DFT results

## RbNdS2 [R-3m], +4.5% shear strain between [0001] and [11-20]
HSE06 results
net magnetic moment: 0.75 μB per atom

## Mn2Fe3Pt2Ni intermetallic [Pmm2, No. 25]
PBEsol results
remark: not the ground state; doubtful: it relaxed to a cell whose proportions differ from the given one's by over 8%
net magnetic moment: 1.86 μB per atom

## Be5Fe intermetallic [F-43m, No. 216], -1.5% uniaxial strain along [001]
PBEsol results
net magnetic moment: 0.23 μB per atom

## Co4PtRh3 intermetallic [R3m, No. 160], at 2.5 GPa
r2SCAN results
net magnetic moment: 1.25 μB per atom

## manganese selenide [P-3m1, No. 164]
LDA results
net magnetic moment: 0.00 μB per atom

## rambergite (manganese sulfide), at 6 GPa
PBEsol results
remark: not the ground state
net magnetic moment: 0.00 μB per atom

## α-cobalt [P63/mmc, No. 194]
LDA results
net magnetic moment: 1.57 μB per atom
lab value: saturation moment per atom 1.72 μB (extrapolated to 0 K)

## V8CrFe3 intermetallic [C2/m, No. 12]
r2SCAN results
remark: doubtful
net magnetic moment: 0.13 μB per atom

## Ni8Li intermetallic [I4/mmm, No. 139]
PBEsol+SOC results
net magnetic moment: 0.49 μB per atom

## W5Mo4Fe [P4/mmm], on the lattice of Nb5Mo4Fe
r2SCAN results
net magnetic moment: 0.24 μB per atom

## yttrium cobalt arsenide Y2Co5As2 [P4/mmm, No. 123]
HSEsol results
net magnetic moment: 0.64 μB per atom

## Co6Fe3Al2In [Immm], -2.25% uniaxial strain along [100]
PBEsol results
net magnetic moment: 1.25 μB per atom

## Ba2FeF6 [I4/mmm], spins alternating (001) planes
r2SCAN results
net magnetic moment: 0.00 μB per atom

## MnCo7 intermetallic [P4/mmm, No. 123]
PBEsol results
net magnetic moment: 1.21 μB per atom

## CrPd5Te [P4/mmm], at 4 GPa
r2SCAN results
net magnetic moment: 0.00 μB per atom

## RhCo7 [Fm-3m]
WC results
net magnetic moment: 1.56 μB per atom

## vanadium tin platinum sulfide VSn2PtS8 [P2/m, No. 10], -3.6% uniaxial strain along [100], other dimensions held
r2SCAN+rVV10 results
net magnetic moment: 0.08 μB per atom

## erbium palladium arsenide ErPdAs [F-43m, No. 216], on the lattice of ErPdSb
WC results
net magnetic moment: 0.89 μB per atom

## Pu2Co intermetallic [P-62m, No. 189]
PBEsol+SOC results
net magnetic moment: 3.05 μB per atom

## Mn6S4SeTe [Cm, No. 8], +1% uniaxial strain along [001]
HSE06 results
remark: not the ground state
net magnetic moment: 2.50 μB per atom

## W2Ru7Co [P3m1]
PBEsol results
net magnetic moment: 0.04 μB per atom

## Pd9NiAg2 intermetallic [P4/mmm, No. 123], -3% biaxial strain in the (001) plane
TM results
remark: doubtful: the k-mesh, or the interpolation on it, may be too coarse
net magnetic moment: 0.14 μB per atom

## Ni2Cu3 [Immm], +2% biaxial strain in the (100) plane, other dimensions held
AM05 results
net magnetic moment: 0.06 μB per atom

## Mn2Fe5Pd [P4mm]
HSE06 results
net magnetic moment: 2.71 μB per atom